## O interstitial defect in amorphous InGaZnO₄, at a site where it rests at charge 0 as a peroxide ion, with O bonded to Zn at 2.05 Å, Ga at 2.07 Å, and O bonded to Ga at 1.95 Å, Zn at 2.10 Å, In at 2.28 Å
DFT-r2SCAN results
remark: a learned potential made the glass; not checked against measurements, and a related check on crystals missed; the RPA puts such levels lower in energy; one site in one model
(2-/0) transition level below the conduction band: 0.96 eV